Calculated properties

## amorphous InGaZnO4 with a low mass density of 5.24 g cm⁻³, In atom (with a share of the trapped electrons; neighbours O at 2.10, 2.12, 2.16 and 2.27 Å; nearest metal In at 2.67 Å; 4.92 Å from the defect) at interstitial H (charge -1; as a hydroxyl; nearest metals Ga at 2.6 Å, In at 2.7 Å, In at 2.7 Å, In at 2.9 Å and Zn at 3.0 Å)
LAK on r2SCAN geometries results
remark: such values missed their lab check, which had only other elements; a learned potential made the glass; metals trap two of the electrons, and in HSE06 such forms are almost never as stable as charge +1; includes a lasting rearrangement of the glass
QCC C_Q for In-115: -223 MHz
asymmetry parameter of the nuclear quadrupole interaction: 0.34